First-principles data

| crystal | symmetry | system | functional | remark | formation energy E_f [eV] |
|---|---|---|---|---|---|
| Ru2PtAl3 | Cmmm | neutral Ru vacancy, 24-atom cell, from the pure elements | SOGGA | doubtful: it includes the strain energy of another functional's geometry | 2.15 |
| Ti2Si2MoC5 | R3m | neutral Ti-on-Si antisite (site 2 of 2), 40-atom host supercell, chemical potentials taken from the elemental phases | LDA | doubtful: it includes the strain energy of another functional's geometry | 0.09 |
| TaMo10 | C2/m | neutral vacancy on the Mo sublattice (site 4 of 5), 33-site supercell, μ_Ta at the Ta-rich limit | HSE06 | doubtful: it includes the strain energy of another functional's geometry | 4.06 |
| Pb7S2Se2Te3 | C2/m | neutral vacancy on the Te sublattice (site 2 of 2), 42-atom host supercell, chemical potentials taken from the elemental phases | HSE06 | doubtful: it includes the strain energy of another functional's geometry | 2.32 |
| Ga6AlPAs6 | R3m | neutral vacancy on the Ga sublattice (site 6 of 6), 42-atom host supercell, chemical potentials taken from the elemental phases | r²SCAN | doubtful | 3.74 |
| Zn2Cr3GaSe8 | R-3m | neutral Ga self-interstitial, 28-atom host supercell, chemical potentials taken from the elemental phases | vdW-DF2 | not the ground state; doubtful: it includes the strain energy of another functional's geometry | 2.59 |
| Pb6STe5 | P-1 | neutral S-on-Te antisite (site 3 of 3), 24-atom host supercell, chemical potentials taken from the elemental phases | AM05 | doubtful: it includes the strain energy of another functional's geometry | 0.02 |
| Sc4In2AlN7 | Imm2 | neutral In-on-Sc antisite (site 4 of 4), 28-atom cell, from the pure elements | r²SCAN | - | 4.76 |
| In4As3Sb | I-42m | neutral As vacancy (site 1 of 2), 32-atom cell, from the pure elements | PBEsol | - | 2.33 |
| Y5Ga2Sn | Fmmm | neutral Sn-on-Ga antisite, 32-atom host supercell, chemical potentials taken from the elemental phases | PBEsol | doubtful: it relaxed to a cell whose proportions differ from the given one's by over 8% | -0.35 |
| Sr3Zn3Al | P-1 | neutral vacancy on the Zn sublattice (next to 2 Zn), 28-atom host supercell, chemical potentials taken from the elemental phases | TM | doubtful: it includes the strain energy of another functional's geometry | 0.59 |
| MoPt2Si3 | Pmc21 | neutral Mo self-interstitial, 24-atom host supercell, chemical potentials taken from the elemental phases | optB86b-vdW | doubtful: it includes the strain energy of another functional's geometry | 4.41 |
| Ga6Al2N3As5 | P1 | neutral As self-interstitial, 32-atom host supercell, chemical potentials taken from the elemental phases | mBEEF | doubtful: it includes the strain energy of another functional's geometry | 2.30 |
| TaNb7As3P5 | C2 | neutral Nb-on-As antisite (next to 6 Nb), 32-atom host supercell, chemical potentials taken from the elemental phases | HSE06 | doubtful: it includes the strain energy of another functional's geometry | 4.58 |
| CdZn7SeTe7 | Pm | neutral vacancy on the Te sublattice (site 1 of 7), 32-atom host supercell, chemical potentials taken from the elemental phases | r²SCAN | - | 3.75 |
| BaTiNiAs2 | I-4m2 | neutral vacancy on the As sublattice, 25-atom host supercell, chemical potentials taken from the elemental phases | r²SCAN | - | 3.78 |